Simulation summary

At the PBEsol level, the band of the bend of OH bonded to Si (the 2nd highest in wavenumber of 3 such; one mode per cell) at the reacting site after the step O-H* + Si(nPr)(OMe)3 → O-Si(OMe)3* + C3H8 on (101)-oriented alpha-cristobalite SiO2 with 4.9 Q3 Si-OH surface sites per nm² (slab model with a cell area of 1.6 nm²) (remark: not checked against measurements; the product may have lower forms) shows an IR band intensity per simulation cell (electric field along the surface normal) of 3.8 km/mol.